Q: What does PBEsol give for BaCa2PAs in P4mm?
A: The mean electron mass is 0.32 m_e.

Task: estimate the EV93 result for MgCd4S2Te3 in R3m.
Answer: mean electron mass 0.16 m_e

Q: What does r²SCAN+D3(BJ) give for W3S5Se in P3m1?
A: The mean electron mass is 0.43 m_e.

Task: estimate the LDA result for InAl2PAs2 in I-4m2 (remark: doubtful).
Answer: mean electron mass 0.12 m_e

Task: estimate the PBEsol result for CaHN in Pnma.
Answer: mean electron mass 0.68 m_e

Task: estimate the MN12-L result for Be2Zn2Te3Se in Pm.
Answer: mean electron mass 0.35 m_e

Task: estimate the SCAN+rVV10 result for the rubidium lithium hafnium fluoride RbLiHfF6 in P312.
Answer: mean electron mass 0.62 m_e

Q: What does r2SCAN give for CaZr2TeO8 in Cmmm (remark: doubtful: two programs disagree under PBEsol)?
A: The mean electron mass is 0.79 m_e.

Task: estimate the r²SCAN+D3(BJ) result for the lanthanum yttrium vanadium oxide LaYV2O8 in I-4m2.
Answer: mean electron mass 1.20 m_e

Q: What does AK13 give for the cesium thallium telluride CsTlTe in P3m1 (remark: doubtful)?
A: The mean electron mass is 1.62 m_e.

Q: What does LDA give for ordered ZnSe0.75Te0.25 in I-42m?
A: The mean electron mass is 0.08 m_e.

Task: estimate the optPBE-vdW result for CaAg2SiS3Se in P1.
Answer: mean electron mass 0.26 m_e

Q: What does TM give for Rb2K2BeAs2 in R-3m?
A: The mean electron mass is 0.27 m_e.

Task: estimate the r2SCAN result for Rb2PdCl3Br in Amm2 (remark: doubtful).
Answer: mean electron mass 1.14 m_e

Task: estimate the AM05 result for MgCd2WO6 in R3.
Answer: mean electron mass 0.80 m_e

Q: What does r2SCAN give for the beryllium mercury zinc selenide BeHg2Zn2Se5 in I-4m2?
A: The mean electron mass is 0.09 m_e.

Task: estimate the r2SCAN result for Sb4Te4SeS in P2/m (remark: doubtful: the gap is so narrow that the bands may be inverted).
Answer: mean electron mass 0.09 m_e

Task: estimate the r2SCAN result for the cadmium mercury magnesium sulfide Cd2HgMg2S5 in R3m.
Answer: mean electron mass 0.19 m_e

Q: What does PBEsol give for the lithium barium strontium phosphide Li3BaSr2P3 in R32?
A: The mean electron mass is 0.17 m_e.

Task: estimate the PBEsol result for the sodium scandium sulfide NaScS2 in P-3m1.
Answer: mean electron mass 0.88 m_e

Q: What does rVV10 give for AlPSe3 in C2/m?
A: The mean electron mass is 0.33 m_e.

Task: estimate the HLE17 result for LiCa2NTe in P4/mmm.
Answer: mean electron mass 0.45 m_e

Task: estimate the optB86b-vdW result for Rb2BaThSe4 in P2/m.
Answer: mean electron mass 0.71 m_e

Task: estimate the r2SCAN result for the calcium tin oxide CaSn2O5 in C2/c.
Answer: mean electron mass 0.32 m_e

Task: estimate the r2SCAN result for Tl7InS4 in P3m1.
Answer: mean electron mass 0.24 m_e

Q: What does r2SCAN give for Cs2KAt3 in P-3m1?
A: The mean electron mass is 0.30 m_e.

Task: estimate the SCAN result for the silver gold aluminum oxide AgAuAl2O4 in P-6m2.
Answer: mean electron mass 0.57 m_e

Q: What does PBEsol give for Ag2CdSiSe2Te2 in C2?
A: The mean electron mass is 0.06 m_e.

Q: What does OFR2 give for ZrSi2O6 in P-31m?
A: The mean electron mass is 1.04 m_e.

Task: estimate the rMGGAC result for CsRb3TeHI in Imm2.
Answer: mean electron mass 0.55 m_e

Task: estimate the r2SCAN result for Cs3RbCu2AsP in Pm.
Answer: mean electron mass 0.42 m_e

Task: estimate the HSE03 result for ordered Ga0.4Al0.6As in Cm (remark: doubtful).
Answer: mean electron mass 0.33 m_e